Simulation summary

DFT (PBEsol) run on single Au atom adsorbed at the B step edge (triangular microfacet) of Pt(111) finished: distance to the nearest Pt atom (at the step's foot) = 2.65 Å, Bader charge (at the step's foot) = -0.02 e, magnitude of its Hirshfeld spin moment (at the step's foot) = 0.00 μB